Calculated properties

Formula, System, Functional, Remark, Result
hydrogenated amorphous silicon nitride (SiN:H) with 20% H (modelled as Si44N62H26), "reaction Si-N + HF → Si-F + H-N of one molecule with one Si-N bond, at one 1.76 Å bond picked as typical, with the attacked Si bonded to 4 N, and the leaving N to 1 H and 2 Si at angles of 103° and 121° to the bond", r²SCAN on r²SCAN+rVV10 geometries, "barely checked against measurements; the glass is a bond-switching model; probably about 0.2 eV too low, to judge by coupled cluster on molecules; the attacked bond doesn't fully break", transition-state energy relative to the gas-phase molecule and pristine glass 0.81 eV; activation barrier ΔE‡ referenced to the molecule's most stable precursor state at the bond 0.80 eV
clean (110) surface of tungsten, "reaction Hf(NEtMe)4 → C12H31HfN4* + H* (by C-H scission; Hf(NEtMe)4 = tetrakis(ethylmethylamido)hafnium) at a full inhibitor layer of butanethiol (bound by BuSH → C4H9* + S* + ½ H2; 2.7 per nm²), 1.48 nm² cell", r²SCAN+rVV10, "not checked against measurements; the inhibitors move aside, over an unknown barrier", "transition-state level, with the zero of energy at the separated reactants 0.08 eV; surface reaction barrier starting from the adsorbed state 1.18 eV; transition-state energy difference between the inhibited and uninhibited surfaces (inhibited − uninhibited, each at its best site) 3.49 eV"